DFT-LDA run on CrIr3 (space group Pm-3m) finished: magnetic moment = 0.27 μ_B/atom
r2SCAN+rVV10 run on BeMn2O3 (beryllium manganese oxide) (space group #44), on the lattice of BeZn2O3 finished: magnetic moment = 1.67 μ_B/atom
DFT (PBEsol) run on Sc3Ti3W2Zn4 intermetallic (space group #139) finished: magnetic moment = 0.06 μ_B/atom
DFT (PBEsol) run on Hf3Mn2In intermetallic (space group #65), on the lattice of Hf3Ti2In finished: magnetic moment = 0.89 μ_B/atom
DFT-LDA run on Ge2MnSe4 (space group R-3m) finished: magnetic moment = 0.40 μ_B/atom
r2SCAN+D3(BJ) run on CuCl3 (copper chloride) (space group #12), -1.2% uniaxial strain along [001] finished: magnetic moment = 0.00 μ_B/atom
DFT (PBEsol) run on PtCuNi2 intermetallic (space group #123) finished: magnetic moment = 0.28 μ_B/atom
r2SCAN meta-GGA run on CuAgMnSnSe4 (space group I-4), on the lattice of CuAgHgSnSe4 finished: magnetic moment = 0.62 μ_B/atom